Calculated properties

According to derived from the RPA on a second structure type (on r2SCAN's orbitals), hexagonal yttrium(III) nitride (#194) has an absolute RPA energy difference from the rock-salt form of 132 meV per atom.